{"compound": "SbNbS4", "space_group": "Cmmm", "method": "PBEsol", "unit cell dimension a [Å]": 8.586, "b-axis length [Å]": 8.643, "c-axis length [Å]": 3.640, "D_calc [g/cm^3]": 4.216, "average distance from each atom to its closest neighbor [Å]": 2.463}
{"compound": "Cd2SeTe", "space_group": "R3m", "system": "+2% biaxial strain in the (0001) plane", "method": "PBE+D3(BJ)", "lowest zone-center optical phonon frequency (negative if imaginary) [cm⁻¹]": 28.69}